Computed values

We ran HSE06 on ZnCd2Se3 (I212121) and found that its average distance d$_{avg}$ from Cd to the 4 nearest atoms is 2.677 Å.
We ran rMS-RPBEl on CaMg2Ag3 (P4/mmm) and found that its density of states N(E) averaged over approximately E$_F$ ± 0.2 eV is 0.377 states/eV per atom.
We ran r2SCAN on strontium zinc oxide (Sr$_2$ZnO$_3$) (Pnma, No. 62) ((100) in-plane biaxial strain of -1%) and found that its frequency of the lowest Γ-point optical mode (negative values denote imaginary frequencies) is 55.46 1/cm, its relative permittivity ε$_r$ (electronic contribution, averaged over directions) is 3.780 and its mean long-wavelength refractive index is 1.944.
We ran WC on calcium hafnium zirconium nitride (Ca$_3$HfZr$_2$N$_6$) (C2/m, No. 12) and found that its computed electronic band gap is 0.41 eV.
When LaAuNiZn (R3m) is calculated with LDA, the density of states N(E) averaged over approximately E$_F$ ± 0.2 eV is 0.561 states/eV per atom and the avg. Fermi velocity v$_F$ is 4.684 10⁵ m/s.
When Zr2Si2TeSe (P4mm) (+2% biaxial strain in the (110) plane) is calculated with HSE06 (remark: without LO-TO splitting), the highest-frequency Γ mode without LO–TO splitting is 345 1/cm.
When La2AgIn3 (Cm) is calculated with r2SCAN+SOC, the computed electronic band gap is 0.00 eV.
We ran WC on chromium iron cobalt silicide (CrFeCoSi) (F$\bar{4}$3m, No. 216) (remark: doubtful: it includes the strain energy of another functional's geometry) and found that its formation energy from the elements is -0.25 eV/atom.